First-principles data

We ran DFT-HSE06 on Ti_Hf-Y_Hf in hafnium zirconate [Pc] (polar orthorhombic phase, Hf and Zr in alternate (001) planes, charge 0, spin 1/2, about C1 symmetry, nucleus: O with 1 Ti at 1.87 Å, 1 Zr at 2.25 Å and 1 Y at 2.55 Å, 2.26 Å from the atom with the most spin) (remark: a lower, rearranged state exists) and found that its p contribution to the site's PAW-sphere spin magnetisation is 0.315 electrons.

When the Vac_Sb defect in gallium(III) antimonide (q = -1) is calculated with DFT-r2SCAN (remark: such values missed their lab check, which had only other elements; metastable, as the same atoms form a lower defect; one k-point can split like atoms by about 0.3 eV), the Ga 2p BE(defective) − BE(pristine), initial state only, 2-atom mean for the lower-valued of 2 kinds of site at 2.1 Å from the defect centre is 0.14 eV, the Ga 2p BE shift vs. defect-free bulk in the initial-state approximation (single atom 2.1 Å from the defect centre, higher-valued of 2 environments at this distance) is 0.24 eV, the Ga 2p initial-state CLS (binding-energy scale, perfect-crystal reference) of one atom at a distance of 2.2 Å from the defect centre is 0.06 eV, the Sb 3d BE(defective) − BE(pristine), initial state only, 2-atom mean for the lower-valued of 2 kinds of site at 4.0 Å from the defect centre is -0.21 eV, the initial-state ΔE_B(Sb 3d) w.r.t. perfect crystal (avg. of 2 atoms at r = 4.0 Å from defect center, higher-valued of 2 site types at this r) is -0.18 eV and the Sb 3d BE(defective) − BE(pristine), initial state only, 6-atom mean for the lower-valued of 2 kinds of site at 4.3 Å from the defect centre is -0.28 eV.

We ran HSE06 on r2SCAN geometries on an O atom (bonded to 2 Ga and 2 Zn; 3.02 Å from the defect) at interstitial H (charge +1; as a hydroxyl; nearest metals Ga at 2.4 Å, Zn at 2.4 Å, Ga at 2.9 Å, Zn at 3.0 Å and In at 3.3 Å) in amorphous In-Ga-Zn oxide (In:Ga:Zn = 2:1:2) (remark: such values missed their lab check; a learned potential made the glass) and found that its ¹⁷O quadrupole coupling C_Q (eQV_zz/h) is -3.89 MHz.

When an O atom (neighbours Ga at 1.94 Å (which has 3 O), Zn at 1.99 Å (4 O), In at 2.12 Å (5 O), In at 2.38 Å (4 O); 2.15 Å from the defect) at an O vacancy holding one H (charge -1; as H on metal; the missing O was bonded to 2 In and 1 Ga; nearest metals In at 1.6 Å, Ga at 2.4 Å, In at 2.4 Å, Ga at 2.8 Å and Zn at 3.1 Å) in amorphous phase of In-Ga-Zn-O with 2:3:1 cation stoichiometry is calculated with DFT-r2SCAN (remark: such values missed their lab check; a learned potential made the glass; metals trap two of the electrons, and in HSE06 such forms are almost never as stable as charge +1), the ¹⁷O quadrupole coupling C_Q (eQV_zz/h) is -2.55 MHz and the quadrupolar asymmetry parameter η_Q is 0.35.